DFT results

DFT-LDA run on monoclinic Li3AlGa2S6 in C2, 2D sheet, 3-layer finished: calculated band gap = 1.92 eV